First-principles data

1. orthorhombic Ca₂CdTe₂S [Immm, no. 71]: optB88-vdW volume 28.3 Å3/atom
2. Ba2PdAuP2 [P-6m2], at 4 GPa: HSE06 (remark: without LO-TO splitting) maximum zone-center phonon frequency (no LO-TO splitting) 271 cm-1